Simulation summary

Crystal; Space group; System; Functional; Remark; Result
silicon-I; -; carbon–bismuth complex (Cᵢ–Bi_Si), overall spin moment 0 μB when the defect charge is +1, 1 μB when it is 0, metastable arrangement when it is 0; hybrid DFT (HSE06); such energies were too low in their lab check; "vertical transition energy for radiative electron capture, initial charge state +1 0.38 eV; vertical optical ionization energy, electron to the conduction band, initial charge state 0 0.63 eV; Eem for hole capture at q = 0 (vertical, if radiative) 0.51 eV; optical ionization energy (vertical) for hole detrapping from charge +1 0.76 eV"
SiC; F-43m; As on Si's site at the Si core of the 90° Shockley partial, Burgers vector 1/6⟨112⟩, line along ⟨110⟩, glide plane (111), core structure: glide set, with the double-period reconstruction, one defect per 12.3 Å of line; DFT (r2SCAN); this method missed its lab check in Si; "dislocation binding energy for a Fermi level 0.52 eV above the valence band maximum, positive if attractive 0.91 eV; dislocation binding energy for a Fermi level 1.72 eV above the valence band maximum, positive if attractive 0.91 eV"
amorphous InGaZnO₄; -; "Ga atom (bonded to 4 O; 3.29 Å from the defect) at an O vacancy with one H 4.2 Å away (charge -1; as H on metal; the missing O was bonded to 2 In, 1 Ga and 1 Zn; the metals nearest to the vacant site are In at 1.6 Å, In at 2.0 Å, Zn at 2.2 Å, Ga at 3.3 Å and Ga at 3.4 Å)"; HSE06 on r2SCAN geometries; "such values missed their lab check; a learned potential made the glass; metals trap two of the electrons, and in HSE06 such forms are almost never as stable as charge +1"; ⁷¹Ga C_Q -12.1 MHz
tetragonal BaTiO3; P4mm; Pd on Ti's site; G0W0@r2SCAN + r2SCAN relaxation energies; "the perfect host is probably unstable at 0 K; less sure for a partly filled d or f shell; the host's gap is unsure; not converged with the cell's size; not checked against measurements"; E(0/-1) - E_VBM 1.65 eV